First-principles data

We ran r2SCAN+rVV10 on Mg5Bi4Y15AsSe15 in R-3m and found that its compression modulus is 70 GPa.